Within DFT-PBEsol, Hf2TiVO8 [Imm2] (remark: doubtful: the cell and its end members may not have kept one structure) is found to have an energy relative to the composition-weighted average of HfVO4 and HfTiO4 in their I41md forms of 14.67 meV per atom.